GaN, Al substituting for Ga complexed with Mg substituting for Ga (Al_Ga–Mg_Ga), charge 0, spin 1/2, about C1 symmetry, nucleus: Ga with 4 N at 1.91 to 1.96 Å, 5.0 Å from the atom with the most spin | DD-PBE0 on HSE06 geometries (remark: may not be the lowest state of this charge; not fully relaxed; the cell is far too small for this state) | ⁶⁹Ga quadrupolar coupling constant C_Q -10.7 MHz | atomic spin population (Voronoi partitioning) 0.000 electrons
β-Ga2O3 (space group C2/m), Br on O's site, charge +2, spin 1/2, on the O site with 3 Ga at a mean 1.91 Å, about C1 symmetry, nucleus: Ga with 4 O at 1.80 to 1.93 Å, 1.93 Å from the atom with the most spin | r²SCAN on HSE06 geometries (remark: this charge is never the stable one) | ⁶⁹Ga quadrupolar coupling constant C_Q 28.7 MHz | atomic spin population (Voronoi partitioning) -0.007 electrons